{"compound": "a-InGaZnO4", "system": "Zn atom (bonded to 5 O; 3.94 Å from the defect) at an O vacancy holding one H (charge -1; as H on metal; the missing O was bonded to 3 In and 1 Ga; nearest metals In at 2.1 Å, In at 2.3 Å, Ga at 2.4 Å, In at 2.6 Å and Ga at 3.7 Å)", "method": "r2SCAN", "remark": "not checked against measurements; a learned potential made the glass; metals trap two of the electrons, and in HSE06 such forms are almost never as stable as charge +1; without the cell's charged background, about 0.2 eV higher per unit of positive charge; with the core hole its sign may differ", "initial-state Zn 1s core-level binding energy shift relative to the Zn average in the defect-free film [eV]": -0.21, "Zn 1s binding energy shift without final-state effects, relative to the same atom in the absence of the defect [eV]": -0.38}